Computed values

crystal  space group  case  method  remark  result  experiment
Ta3VO10  Pm  +1.6% biaxial strain in the (001) plane  PET-OMat-S+D3(BJ) (machine-learned potential)  -  atomic volume 13.8 Å3/atom  -
BiSmCuO4  I4mm  +0.8% uniaxial strain along [100]  PBE  -  magnetic moment per atom 0.69 μB/atom  -
Mn4HgPb  P-6m2  -1.2% biaxial strain in the (10-10) plane  PBEsol  -  DOS within ~0.2 eV of EF 0.912 states/eV per atom; spin polarization ratio near the Fermi energy 15.95 %; max. atomic spin moment ms 3.362 Bohr magnetons; average in-plane normal stress (+ tensile, − compressive) -1.714 GPa  -
TaNbW2S8  P1  -3% biaxial strain in the (100) plane, other dimensions held  r2SCAN+D3(BJ)  doubtful: the average over energy may be far from the value at the Fermi level itself, and can even change the other way  DOS within ~0.4 eV of EF 0.400 states/eV per atom  -
NaLiAs2Se4  Cm  +2% uniaxial strain along [010], other dimensions held  mBJ  -  calculated minimum direct band gap 0.721 eV  -
NbWMo2Se8  Pmm2  +1.5% biaxial strain in the (010) plane  PBE+D3(BJ)  -  distance from W to its farthest first-shell neighbor 2.548 angstrom; strain component in the direction normal to (010) -0.607 %  -
CaSc2TiO6  Imm2  -  PBEsol  -  D_calc 3.780 g/cm^3; nearest-neighbor distance averaged over all atoms 1.961 angstrom; unit-cell edge length a 5.689 angstrom; lattice constant b 8.026 angstrom; lattice constant c 5.270 angstrom; mean bond length between the Ca site and its 5 nearest neighbours 2.343 angstrom  -
InAs  -  -  PBEsol  -  formation energy -0.20 eV/atom  formation enthalpy = -0.304 eV/atom (298 K)